Computed values

With r2SCAN, we obtain for B solute at the Σ9 (221)[1$\bar{1}$0] STGB in fcc Cu (interstitial impurity, 5.21 impurity atoms per nm²) a nearest-neighbor B-Cu distance (shortest) of 2.08 Å, a nearest-neighbor B-B distance (shortest) of 2.53 Å, a Bader charge of the B solute of -0.29 e and a change in grain boundary normal expansion with respect to the clean boundary of 0.24 Å.